{"compound": "HfTi4C5", "space_group": "R-3m", "system": "-3% uniaxial strain along [11-20]", "method": "PET-OMat-S (machine-learned potential)", "volume per atom [Å³ per atom]": 10.5}
{"compound": "Ba₂ZnAl", "space_group": "Imm2, no. 44", "method": "optB88-vdW", "volume per atom [Å³ per atom]": 33.4}